DFT results

According to DFT-PBEsol, MgZnPb2As4 (space group I-4, #82) has an atomic volume of 27.6 Å³/atom.